the reaction HCOOH* → HCOO* + H* on Ir(111) precovered with 1.9 (Cp) per nm², 1.61 nm² cell / RPBE//rev-vdW-DF2 (remark: not checked against measurements; the layer has a lower arrangement that the search missed) / ΔEr (each adsorbed species calculated separately): -0.49 eV
otherwise clean GaN(10-10) surface with a lone Mg atom in the nearest same-kind top site that isn't bonded to the site, reaction NH3(g) + CH3* → NH2* + CH4(g) (exchange with a surface group; the molecule's H atom bonds to the surface group's C atom, and the rest of the molecule stays on the surface) at a surface Ga atom, adjacent N-H group, surface supercell of 1.32 nm² / transition-state theory on RPBE//r²SCAN+rVV10 (remark: not checked against measurements) / log rate (base 10, s⁻¹ per free site) with the gas at 1 Torr as the initial state, at 700 °C: -1.3 / log rate (base 10, s⁻¹ per free site) with the gas at 1 Torr as the initial state, at 900 °C: -0.7 / log rate (base 10, s⁻¹ per free site) with the gas at 1 Torr as the initial state, at 1100 °C: -0.2 / log10[k(700 °C)/s⁻¹], starting from the adsorbed state: 5.6 / log10[k(900 °C)/s⁻¹], starting from the adsorbed state: 6.9 / log10[k(1100 °C)/s⁻¹], starting from the adsorbed state: 7.8
Ge (germanium), carbon–bismuth complex (C_{Ge}–Bi_{Ge}), at the measured lattice, charge -1, atom: Bi with 3 Ge at 2.71 to 2.73 Å and 1 C at 2.72 Å, part of the defect / PBEsol ΔSCF on r²SCAN geometries (remark: such values missed their lab check, which had only other elements; one k-point can split like atoms by about 0.3 eV; the frozen core may make Bi's shifts too large; less sure, as charge may have moved towards the hole) / Bi 4f BE shift referenced to the bismuth-on-germanium defect with charge +1: -0.87 eV
monoclinic ZrO2 in P21/c, Tc on Zr's site, net spin 1 μB at charge -4 and 0 μB at charge -5 / HISS (remark: one charge is never the lowest (negative U); such values missed their lab check) / relaxation energy in charge state -4, from the equilibrium geometry of charge state -5: 0.90 eV / dimensionless Huang–Rhys coupling constant S for the defect relaxing in charge state -4 from its charge -5 geometry: 20 / ħω_eff, charge state q = -4, along the -4/-5 configuration coordinate: 37 meV / relaxation energy in charge state -5, from the equilibrium geometry of charge state -4: 0.85 eV / dimensionless Huang–Rhys coupling constant S for the defect relaxing in charge state -5 from its charge -4 geometry: 19 / ħω_eff, charge state q = -5, along the -4/-5 configuration coordinate: 37 meV
shorted metal-ferroelectric-metal structure of Pca2_1 ZrO2(001) with W(110) as top and bottom electrodes, 8 cation planes thick, bcc W strained to fit the film, abrupt single-domain model, polarization counted from cubic fluorite, with 1/2 O added and 1/2 H added for each outermost cation at its top interface, polarized toward the top interface, planes counted from the interface that the polarization points away from / r²SCAN+rVV10 (remark: not checked against measurements) / DOS at the Fermi level in cation layer 7: 0.0057 per eV per cation / DOS at the Fermi level in cation layer 8: 0.079 per eV per cation
TiI4 on Al-terminated Al3Ti(110) with 7.1 preadsorbed CH3 per nm², 1.4 nm² of surface per periodic cell / rev-vdW-DF2 (remark: this method missed its lab check on clean surfaces; the layer has a lower arrangement that the search missed; the search may have missed a lower arrangement of the layer; the layer is metastable) / Ead (negative = bound): -0.44 eV
gas-phase oxidative addition Ru(Me-amd)2(CO) + Si2H6 → Ru(Me-amd)2(SiH3)2(CO), Me-amd: N,N'-dimethylacetamidinate / transition-state theory with Eckart tunneling on PBE0-D3(BJ)//ωB97X-D3(BJ) (remark: the same calculation in ωB97M-V missed its lab check on rates; overstated, as the saddle lies below the reactants; may be far slower at low pressure) / base-10 logarithm of the limiting high-pressure rate constant k∞ in cm³ molecule⁻¹ s⁻¹ at 100 °C: -13.5 / base-10 logarithm of the limiting high-pressure rate constant k∞ in cm³ molecule⁻¹ s⁻¹ at 200 °C: -13.8 / base-10 logarithm of the limiting high-pressure rate constant k∞ in cm³ molecule⁻¹ s⁻¹ at 300 °C: -14.0 / base-10 logarithm of the limiting high-pressure rate constant k∞ in cm³ molecule⁻¹ s⁻¹ at 400 °C: -14.2
a-LaAlO3, one Kr atom, at one cell's bottleneck, in a ring of 1 Al, 4 La and 5 O atoms, centred 1.32 Å from the nearest atom of the undisturbed glass, closest contact Kr to O 2.73 Å / rev-vdW-DF2 on r²SCAN+rVV10 geometries (remark: not checked against measurements; a learned potential made the glass; bonds of the glass change; a lower path may be missing) / activation energy for permeation, from the gas phase to the top of the easiest path through the glass: 4.72 eV